| Compound | Case | Method | Remark | Adiabatic ionization potential [eV] |
|---|---|---|---|---|
| gaseous SnOF | name: fluorooxotin | r2SCAN-D4//ωB97X-D3(BJ) | not checked against measurements; a ground state's spin is unsure | 10.08 |